Computed values

YPt2Si (space group Pnma), (100) surface, 7.3 Å film by BLYP (remark: doubtful: it includes the strain energy of another functional's geometry) => surface energy σ 1.3 J/m²
spinel cadmium indate (space group Fd-3m), neutral Na_{i}, 28-atom cell, from the pure elements by DFT (PBEsol) => ΔEf 0.3 eV
Al2SiO5 (space group Pnnm), Cd substituting for Al (5-fold site), 1 in 8 by mBEEF (remark: doubtful: it includes the strain energy of another functional's geometry) => energy of substitution 8.4 eV
TaPtS2Se2 (space group P3m1), Fe substituting for Ta, 1 in 4 by rVV10 => N(E) within ~0.4 eV of EF 0.263 states/eV per atom
ordered Mg0.2Cd0.8Se, thin film exposing the (010) face, about 9 Å thick ({110} on the underlying cubic axes), with Te for the outermost Se by GAM => IP 5.2 eV
AgHg2AlTe4 (space group I-42m), Pb substituting for Ag, 1 in 4 by LAK => computed occupied-unoccupied gap 0.000 eV
Ga4GeSb2Te (space group I-42m), (100) surface, 12.1 Å film by HSE06 hybrid DFT => ⟨dNN⟩ 2.516 Å, film thickness (nucleus to nucleus) 10.03 Å, smallest interatomic separation 2.400 Å
Sc3As2Se (space group C2/m), Sn_{As}, 1 in 10 by HSE06 hybrid DFT => energy of substitution 2.2 eV
U2PtC2 (space group I4/mmm) by r²SCAN+SOC => N(E) within ~0.2 eV of EF 1.005 states/eV per atom, max. atomic spin moment ms 1.391 μB, maximum on-site orbital magnetic moment (absolute value) 0.823 μB
LiNbOsSn (space group F-43m), (110) surface, 6.7 Å film by r2SCAN meta-GGA => surface energy σ 2.1 J/m²
bcc chromium, neutral Cr_{i}, 32-atom cell, from the pure elements by r2SCAN meta-GGA (remark: doubtful) => ΔEf 6.7 eV
Sn3Cu2Au (space group R-3c) by r²SCAN+SOC => N(E) within ~0.4 eV of EF 0.322 states/eV per atom
In4MnCaSe8 (space group R3m) by rMS-RPBEl => N(E) within ~0.4 eV of EF 0.129 states/eV per atom, spin polarization P close to the Fermi level 81.30 %, max. atomic spin moment ms 4.304 μB
HgSb2 (space group I41/amd), (1 1 0) surface plane, 4.1 Å film by rMS-RPBEl => E_vac − E_CBM 3.5 eV
Y4Cd2MgZnAs4O4 (space group I-42m) by SevenNet-0 (machine-learned potential) => atomic volume 19 Å³ per atom
CaLaSe2 (space group P4/mmm), K substituting for La, 25% K by PBEsol+D3 => N(E) within ~0.4 eV of EF 0.272 states/eV per atom
ordered Mn3Si0.5Ge0.5C (space group I-42m) by BEEF-vdW (remark: doubtful) => N(E) within ~0.4 eV of EF 0.618 states/eV per atom, spin polarization P close to the Fermi level 0.76 %, max. atomic spin moment ms 1.845 μB
Ta2WMoO11 (space group R3m), sheet, 2 layers by optB88-vdW (remark: doubtful) => IP 8.8 eV
Bi2SnIn2 (space group C2/m), Mg_{In} (2-fold site), 1 in 12 by r2SCAN meta-GGA (remark: doubtful) => N(E) within ~0.4 eV of EF 0.462 states/eV per atom
Al3Au2IrZrHf2 (space group Amm2), (0 1 0) surface plane, 17.5 Å film by r²SCAN+SOC => surface energy σ 2.0 J/m²
NbFr2Br6 (space group Fm-3m), (1 1 0) surface plane, 7.6 Å film by DFT (PBEsol) => surface energy σ 0.1 J/m²
CrMn2GeS6 (space group R3), neutral Li_{i}, 30-atom cell by HSE06 hybrid DFT => N(E) within ~0.4 eV of EF 0.265 states/eV per atom, spin polarization P close to the Fermi level 33.07 %, total spin magnetic moment of the cell 33.38 μB, max. atomic spin moment ms 4.278 μB
Ga2ZnPt2 (space group P-3m1) by r²SCAN+SOC => N(E) within ~0.4 eV of EF 0.290 states/eV per atom
AgBaO2 (space group P4/mmm), neutral V_{Ag}, 32-atom cell by DFT (PBEsol) => N(E) within ~0.4 eV of EF 0.518 states/eV per atom